| compound | space group | case | method | remark | result |
|---|---|---|---|---|---|
| triclinic BaAl₂SiSe₆ | P1 | +2.4% biaxial strain in the (010) plane | r²SCAN | without LO-TO splitting | highest-frequency Γ mode without LO–TO splitting 435 cm-1 |
| Mg2Cd3ZnTe6 | C222 | - | PET-OMAD-S (machine-learned potential) | - | G_VRH 13.82 GPa; Young's modulus (Voigt–Reuss–Hill average) 37.12 GPa; Hill-averaged Poisson ratio 0.343; longitudinal wave speed c_L in a polycrystal 3.356 km/s; transverse sound velocity v_t of the polycrystalline aggregate 1.642 km/s; θ_D from the mean sound velocity 171.4 K |
| Mo3Te5Se | R3 | - | rVV10 | doubtful: the gap is so narrow that the bands may be inverted | electron effective mass 1.70 m_e |
| orthorhombic NbRuPtCu | Pmmm | - | WC | - | average DOS within approximately ±0.2 eV of the Fermi level 0.252 states/eV per atom; mean magnitude of the group velocity on the Fermi surface 4.867 10⁵ m/s |
| WOCl4 | I4 | +1% biaxial strain in the (001) plane | r²SCAN+rVV10 | - | lowest optical phonon frequency at Γ (imaginary shown as negative) 79.83 cm-1 |
| monoclinic AcCuF₆ | C2/m | at 10 GPa | HISS | - | cell volume per atom 11.7 A^3/atom |
| SnSi4C5 | I-4 | - | HSE06+BSE | - | real part of the complex refractive index at 589 nm with excitonic effects 2.815 |
| tetragonal AlBAs₂ | P4̄m2 | +1.5% biaxial strain in the (001) plane, other dimensions held | GGA-PBEsol | without LO-TO splitting | highest-frequency Γ mode without LO–TO splitting 603 cm-1 |
| orthorhombic Cd₄SeTe₃ | Cmmm | - | r²SCAN | - | cell volume per atom 26.8 A^3/atom |
| TlSiS3 | P-31m | - | LDA | - | elastic modulus C33 39.23 GPa; elastic modulus C44 7.25 GPa; Hill-averaged Poisson ratio 0.299 |
| trigonal RhCuAl₄ | P3m1 | - | vdW-DF-C09 | - | average DOS within approximately ±0.2 eV of the Fermi level 0.397 states/eV per atom |
| HgBe2SSe2 | P3m1 | - | GGA-PBEsol | - | lowest optical phonon frequency at Γ (imaginary shown as negative) 31.12 cm-1 |
| B2 CoFe | Pm3̄m | - | HISS | without LO-TO splitting | highest-frequency Γ mode without LO–TO splitting 284 cm-1 |
| tetragonal Ba₂STe | P4/mmm | - | HSE | - | theoretical bandgap 2.53 eV |
| ScTiB4 | Immm | - | GGA-PBEsol | - | lowest optical phonon frequency at Γ (imaginary shown as negative) 306.6 cm-1; electron-phonon interaction constant lambda 0.220; electron mean free path (EMFP) at 300 K 18.82 nm |
| orthorhombic La₂Si | Cmcm | - | GGA-PBEsol | - | longitudinal wave speed c_L in a polycrystal 3.503 km/s; transverse sound velocity v_t of the polycrystalline aggregate 1.797 km/s; θ_D from the mean sound velocity 195.0 K |
| ZrTe2 | R-3m | +1.2% uniaxial strain along [11-20] | rVV10 | without LO-TO splitting | highest-frequency Γ mode without LO–TO splitting 198 cm-1 |
| monoclinic Ca₂Mg₄TeS₅ | C2/m | - | r²SCAN | - | average high-frequency dielectric constant 5.261; isotropically averaged refractive index n(λ → ∞) 2.294 |
| ScZrTaO6 | P42nm | -2.4% biaxial strain in the (001) plane | HSE06+BSE | - | lowest direct exciton binding energy 0.424 eV; real part of the complex refractive index at 589 nm with excitonic effects 2.284 |
| tetragonal TaRh | P4/mmm | - | HSE | - | formation enthalpy -0.61 eV/atom |
| triclinic Bi₃SbGe₂O₁₀ | P1 | - | r²SCAN | - | electron effective mass 0.55 m_e |
| Y2SbAs | P4/mmm | - | LAK | - | cell volume per atom 28.4 A^3/atom |
| GaAl3N2P2 | P3m1 | +4.5% biaxial strain in the (0001) plane | r²SCAN | - | lowest optical phonon frequency at Γ (imaginary shown as negative) 91.00 cm-1 |
| tetragonal WCo₂Ni | P4/mmm | - | HSE | - | mean magnitude of the group velocity on the Fermi surface 3.728 10⁵ m/s; G_VRH 149.0 GPa; Young's modulus (Voigt–Reuss–Hill average) 384.0 GPa; elastic modulus C11 445.8 GPa; elastic modulus C12 222.6 GPa; elastic modulus C13 233.9 GPa |